DFT results

With DFT (r2SCAN), we obtain for TiNbCAs [P-6m2, hexagonal] a lattice constant a of 3.275 Å and a length of lattice vector c of 11.86 Å.
With DFT (r2SCAN), we obtain for the point defect Ni_Cu in stannite-type Cu2ZnGeS4 (1/10 substitution) a net spin magnetisation per cell of 1 μB and a maximum local spin moment of 0.769 μB.